At the LDA level, Cs2NaInBr5Cl in I4mm shows a ΔH_mix relative to Cs2NaInCl6 (Fm-3m) and Cs2NaInBr6 (Fm-3m) of 2.505 meV/atom. According to TM, Cs2NaInBr3Cl3 in Fmm2 (remark: doubtful: the cell and its end members may not have kept one structure) has a ΔH_mix relative to Cs2NaInCl6 (Fm-3m) and Cs2NaInBr6 (Fm-3m) of 5.714 meV/atom.